When an O atom (neighbours Ga at 1.85 Å (which has 5 O), In at 2.14 Å (6 O), In at 2.24 Å (6 O)) in amorphous InGaZnO4 (a-InGaZnO4) (defect-free, quenched sample 2, 1 eV broadening, energy scale calibrated to ZnO's measured peak) is calculated with LAK with a full core hole on r²SCAN geometries (remark: such values missed their lab check; a learned potential made the glass), the onset of the O K-edge absorption (where the cross-section reaches 0.25 Mb) is 531.39 eV, the centroid of the O K-edge absorption (over 528 to 548 eV) is 538.37 eV, the peak energy of the O K-edge absorption (1st of 4 peaks) is 532.8 eV, the peak energy of the O K-edge absorption (2nd of 4 peaks) is 534.8 eV, the peak energy of the O K-edge absorption (3rd of 4 peaks) is 539.8 eV and the peak energy of the O K-edge absorption (4th of 4 peaks) is 546.8 eV. We ran r²SCAN with a full core hole on an O atom (neighbours Ga at 1.93 Å (which has 4 O), Zn at 1.94 Å (3 O), Zn at 2.00 Å (4 O), Zn at 2.16 Å (4 O); 2.61 Å from the defect) at an O vacancy (charge +2; the missing O was bonded to 2 In and 2 Zn; nearest metals Zn at 2.3 Å, In at 2.5 Å, Zn at 2.6 Å, In at 3.1 Å and In at 3.3 Å) in amorphous In-Ga-Zn oxide (In:Ga:Zn = 4:2:3) (1 eV broadening, energy scale calibrated to ZnO's measured peak) (remark: such values missed their lab check; a learned potential made the glass) and found that its onset of the O K-edge absorption (where the cross-section reaches 0.25 Mb) is 532.26 eV, its centroid of the O K-edge absorption (over 528 to 548 eV) is 538.43 eV, its peak energy of the O K-edge absorption (1st of 3 peaks) is 534.4 eV, its peak energy of the O K-edge absorption (2nd of 3 peaks) is 538.2 eV and its peak energy of the O K-edge absorption (3rd of 3 peaks) is 542.0 eV.